Calculated properties

## copper [Fm-3m], pair of substitutional Ta and Cl atoms on the Cu sublattice, 108-site supercell, 4.58 Å apart, on lattice sites 4.37 Å apart, sharing 2 host neighbours
DFT (r2SCAN) results
change in the relaxation volume on pairing: 0.1 Å³
largest displacement of a host atom: 0.11 Å
Bader charge of Ta: 1.16 e
shortest Ta-Cu distance: 2.58 Å
displacement of Ta off the lattice site: 0.02 Å
Bader charge of Cl: -0.61 e